- CuMg2Nb2O8 (space group #15): r2SCAN+U magnitude of e²qQ/h at the Mg site 6.70 MHz, highest pure quadrupole resonance frequency of magnesium 1.93 MHz, EFG V_zz (Nb) 8.15 ×10²¹ V/m², EFG asymmetry parameter η at the Nb site 0.21, magnitude of e²qQ/h at the Nb site 63.1 MHz, highest pure quadrupole resonance frequency of niobium 10.5 MHz
- C8H3ClN3OS4 (space group #33): r2SCAN+rVV10 net magnetization 0.05 μB per atom
- Ni3Zn7 (space group #12): r²SCAN free-carrier plasma energy without interband screening 6.65 eV, smallest eigenvalue of the unscreened plasma frequency tensor 6.07 eV, lowest volume plasmon energy E_p 13.70 eV, quasi-static Q_LSPR (−ε_1/ε_2) at 633 nm 0.20, solar absorptance of an opaque sample 34 %, visible transmittance T_vis at a film thickness of 10 nm 34 %
- KNa2In3Cl6 (space group C2/m): r2SCAN+rVV10 atomic volume 27.9 Å³/atom
- Fr2TcCl6 (space group #225): r2SCAN+rVV10 Tc-projected spin moment magnitude from a calculation with spin-orbit coupling 2.06 Bohr magnetons
- Rb6H4Se (space group #63): HSE calculated electronic band gap 3.09 eV
- Ba3PuRe2N8 (space group #164): r²SCAN nearest-neighbour Re–N distance 1.75 Å, nearest-neighbour Pu–N distance 2.30 Å, nearest-neighbour Ba–N distance 2.58 Å
- thiospinel CuRh2S4: r²SCAN bulk modulus 120 GPa